## Mn2O8V3 (C2/m, monoclinic)
r²SCAN results
volume per atom: 10.7 Å^3/atom